Computed values

AM05 predicts that a neutral P vacancy (site 2 of 3) in GaAl5P6 (space group P-4m2) (48-atom cell, from the pure elements) (remark: doubtful: it includes the strain energy of another functional's geometry) has an E_f of 4.09 eV.

DFT (r2SCAN) gives AsCd8Hg4Mg4Te15 (space group P1) a cell length a of 9.194 angstrom, a unit cell dimension b of 9.199 angstrom and a unit-cell edge length c of 14.56 angstrom.

DFT (r2SCAN) predicts that RhRu5Ta2 (space group Amm2) has a mean nearest-neighbour (NN) distance of ruthenium for a coordination number of 12 of 2.738 angstrom.

PET-MAD-S 1.6 (machine-learned potential) gives Pd4Pt4Si (space group Cm) a heat of formation of -0.21 eV atom⁻¹.

DFT (r2SCAN) gives Ag2In2PdSc (space group I4/mmm) a ρ_calc of 8.556 g cm⁻³, an average distance from each atom to its closest neighbor of 2.908 angstrom, a cell length a of 4.983 angstrom, a unit-cell edge length c of 18.66 angstrom, a mean nearest-neighbour (NN) distance of palladium for a coordination number of 8 of 2.914 angstrom and a mean nearest-neighbour (NN) distance of silver for a coordination number of 8 of 2.944 angstrom.

hybrid DFT (HSE06) gives the (110) surface of Cs2RbAsF6 (space group Fm-3m) (13.3 Å film) an IP of 6.07 eV.

rVV10 predicts that As on the Se site (site 3 of 3) in Se3Te3TiZr2 (space group P3m1) (1 out of 12) has a mean density of states in a window of roughly ±0.4 eV centred on EF of 0.335 states/eV per atom.

DFT-LDA gives a neutral B antisite on the S site (site 3 of 6) in Ag9BS6 (space group P1) (pure-element reservoirs, 32-atom supercell) (remark: doubtful: it includes the strain energy of another functional's geometry) an E_f of 3.10 eV.

HISS predicts that a nanosheet of ordered NbMoS1.5Se2.5 (space group Cm) (number of layers: 1) (remark: doubtful) has a conduction band minimum below the vacuum level of 5.74 eV.

DFT (r2SCAN) predicts that the (100) surface of Pd2SnP (space group Pnma) (13.8 Å film) has an average distance from each atom to its closest neighbor of 2.464 angstrom, a z_max − z_min of the slab's atomic positions of 12.53 angstrom and a minimum nearest-neighbour distance of 2.351 angstrom.

DFT-LDA predicts that Zn on the Al site in AlCa2LaN (space group P2/m) (1 out of 6) has a mean density of states in a window of roughly ±0.4 eV centred on EF of 0.782 states/eV per atom.

r²SCAN+rVV10 gives a nanosheet of MoO4Zn (space group C2/c) (2-layer) a conduction band minimum below the vacuum level of 4.91 eV.

r²SCAN+SOC predicts that a neutral Sn vacancy in AuCa3Ge2Sn3 (space group P31m) (pure-element reservoirs, 27-atom supercell) (remark: doubtful: it includes the strain energy of another functional's geometry) has an E_f of 0.22 eV.

vdW-DF3-opt2 gives TiCu2Al4 (space group R3m) a mean density of states in a window of roughly ±0.4 eV centred on EF of 0.510 states/eV per atom.

MS0 predicts that As substituting for P (site 1 of 2) in BaGe7P12 (space group R-3) (1 in 24) (remark: doubtful: it includes the strain energy of another functional's geometry) has an energy of substitution of 0.11 eV.

DFT (PBEsol) gives a (001) slab of AuPtTi (~8 Å thick, indexed on the ordered crystal's axes, outermost Au replaced by Ag) an average distance from each atom to its closest neighbor of 2.690 angstrom, a vertical distance between the top and bottom atoms of 7.231 angstrom and a substituent–host nearest-neighbor distance in the film of 2.814 angstrom.

optB88-vdW predicts that Pb on the In site (site 2 of 3) in GaIn5Sb6 (space group P1) (1 out of 15) (remark: doubtful: it includes the strain energy of another functional's geometry) has an energy of substitution of 0.81 eV.

vdW-DF-cx predicts that TiAl3-type Pt3V(100) (3.8 Å thick film) has a work function φ of 5.33 eV.

rVV10 gives GeI2 (space group P63mc) a direction-averaged hole mass mh (harmonic mean) of 1.833 m₀.

optB86b-vdW gives ordered BaSe0.5Te0.5(110) (space group P4/mmm) (13.5 Å thick film) an IP of 4.50 eV.

DFT (r2SCAN) predicts that a neutral Rh-on-La antisite in La2Rh3Al (space group R-3m) (24-atom cell, from the pure elements) has an E_f of 2.03 eV.

DFT (PBEsol) predicts that ordered Ge1.5Si0.5C (space group P1) has a mean density of states in a window of roughly ±0.4 eV centred on EF of 0.114 states/eV per atom.

DFT (r2SCAN) predicts that CuGeP3Si(010) (space group Cm) (5.6 Å thick film) has a mean density of states in a window of roughly ±0.2 eV centred on EF of 0.371 states/eV per atom.

TM gives a neutral Ag vacancy in Ag2Ca3Pd7 (space group C2/m) (pure-element reservoirs, 36-atom supercell) (remark: doubtful: it includes the strain energy of another functional's geometry) an E_f of 1.18 eV.